[HSE06 (partly with r2SCAN force constants) + T-matrix and Boltzmann transport] rutile SnO2, point defect Co_Sn, charge state 0, 1 unpaired electron, isotropic average (remark: the same calculation in r2SCAN missed its lab check; leaves out scattering by the defect's spin or reorientation): threshold defect concentration (lowering the lattice thermal conductivity at 300 K by 10%) = 5.4e+19 cm⁻³, threshold defect concentration (lowering the lattice thermal conductivity at 300 K by 50%) = 8.9e+20 cm⁻³
[r²SCAN] low quartz (SiO2), (P_Si–C_O) defect complex, overall spin moment 2 μB when the defect charge is +1, 1 μB when it is 0 (remark: such values missed their lab check): relaxation energy (charge +1, from the geometry of charge 0) = 1.27 eV, Huang Rhys factor (charge +1, from the geometry of charge 0) = 22, effective phonon energy (charge +1, along the +1/0 configuration coordinate) = 50 meV, relaxation energy (charge 0, from the geometry of charge +1) = 1.33 eV, Huang Rhys factor (charge 0, from the geometry of charge +1) = 22, effective phonon energy (charge 0, along the +1/0 configuration coordinate) = 51 meV
[GGA-PBEsol] F interstitial at the coincidence-lattice interface between tetragonal-phase MoSi2(110) and Ru(0001), 1.24 nm² of interface per solute atom, supercell with 7:19 surface cells, rotation angle 4.2°, in-plane strains in Ru of 1.6% and 1.3% (remark: the same calculation in r2SCAN missed its lab check; an idealized interface, with no sites tried inside the Ru; the conductor would break within itself first): Rice-Wang change in the work of separation per solute atom (negative if embrittling) (solute on the MoSi2 fracture surface) = -4.03 eV
[rev-vdW-DF2] Mo(110) (clean surface), ordered monolayer of the carboxylic acid C7H5F9O2 (R-COOH → RCOO* + ½ H2, R = 1H,1H,2H,2H-perfluorohexyl), Γ = 2.38 molecules nm⁻², 1/cell (remark: this kind of calculation missed its lab check; a carboxylate has bent over, and binds through its carbon too): monolayer thickness (from the uncoated surface's top atom to the molecules', not counting H) = 7.1 Å
[LAK ΔSCF on r2SCAN geometries] amorphous In-Ga-Zn oxide (In:Ga:Zn = 1:3:2), O atom (neighbours Ga at 1.85 Å (which has 4 O), Zn at 1.88 Å (4 O), Ga at 1.92 Å (4 O)), defect-free, quenched sample 8 (remark: not checked against measurements; a learned potential made the glass): core-level O 1s binding-energy shift (relative to its element's mean in the defect-free film) = 0.36 eV
[LDA on r2SCAN+rVV10 geometries] unsupported (-111) nanosheet comprising 6 cationic layers of m-Hf0.5Zr0.5O2 (P21/c), Hf and Zr in alternate planes, bare, doped with 1 Y for Hf and 1 interstitial H per 44 Å² cell, dopants in the second cation layer (remark: not checked against measurements): solution energy (taking up bixbyite Y2O3 and H2O and giving off monoclinic HfO2) = -0.230 eV per Y, change on doping in the vacuum-level step (face near the dopants minus far face) = 0.08 eV
[r²SCAN] amorphous In-Ga-Zn oxide (In:Ga:Zn = 1:2:1), 14 O atoms (those within 4 Å of the defect) at an O vacancy holding one H (charge -1; as H on metal; the missing O was bonded to 1 In, 1 Ga and 1 Zn; nearest metals In at 1.6 Å, Zn at 1.9 Å, Ga at 2.1 Å, Ga at 3.1 Å and Ga at 3.3 Å) (remark: not checked against measurements; a learned potential made the glass; it may ionize in a larger cell; metals trap two of the electrons, and in HSE06 such forms are almost never as stable as charge +1; includes a lasting rearrangement of the glass; without the cell's charged background, about 0.2 eV higher per unit of positive charge): mean initial-state O 1s binding-energy shift (relative to the same atoms without the defect) = -0.08 eV
[LAK on r2SCAN geometries] amorphous In-Zn oxide (In:Zn = 1:3), H atom (neighbours Zn at 1.56 Å (which has 3 O); nearest O at 2.61 and 2.67 Å) at interstitial H (charge -1; as H on metal; nearest metals Zn at 1.6 Å, Zn at 2.4 Å, Zn at 2.4 Å, Zn at 2.7 Å and Zn at 3.2 Å) (remark: such values missed their lab check, which had only other elements; a learned potential made the glass; usually not the lowest form at this charge; includes a lasting rearrangement of the glass): quadrupole coupling C_Q of ²H = 0.074 MHz, field-gradient asymmetry η = 0.05
[rev-vdW-DF2] CH3CHOH(ads) on Ir(111) precovered with cyclopentadienyl (Cp) groups at 1.9 per nm², in-plane cell area 1.61 nm² (remark: this method missed its lab check on clean surfaces; the layer has a lower arrangement that the search missed): formation energy (against CH4(g), H2O(g) and H2(g)) = 1.29 eV
[r²SCAN] amorphous oxide with a metal composition of In:Ga:Zn = 1:4:1, O atom (bonded to 3 Ga; 3.75 Å from the defect) at an O vacancy holding one H (charge +1; as H on metal; the missing O was bonded to 2 Ga; nearest metals Ga at 1.8 Å, Ga at 2.4 Å, Zn at 2.7 Å, Ga at 2.9 Å and Zn at 3.0 Å) (remark: not checked against measurements; a learned potential made the glass; without the cell's charged background, about 0.2 eV higher per unit of positive charge; with the core hole its sign may differ): initial-state O 1s binding-energy shift (relative to its element's mean in the defect-free film) = 0.19 eV, initial-state O 1s binding-energy shift (relative to the same atom without the defect) = 0.18 eV
[LC-ωPBE-D3(BJ)/SMD//B3LYP-D4] H3PO4-assisted hydrolysis of the Si-H bond of Si(OSiH3)2(SiH3)-H in aqueous solution (cluster model of silicon's native oxide), extra explicit waters: 3, etchant: 1 M, mechanism: associative (remark: this method missed its lab check): Gibbs energy barrier at 25 °C (largest rise from the reactants or any minimum reached first) = 101.0 kJ/mol, log10 of the Eyring rate per bond in s⁻¹ (25 °C, 1 mol/L of etchant) = -4.9
[r²SCAN] WN (Pm-3m), C_i migration, on the way C takes a site of N and pushes that atom out, at the highest saddle for diffusion in three dimensions, C next to 1 N: vibrational energy ħω of C in the fixed host (lower of two modes across the path) = 89 meV, vibrational energy ħω of C in the fixed host (higher of two modes across the path) = 142 meV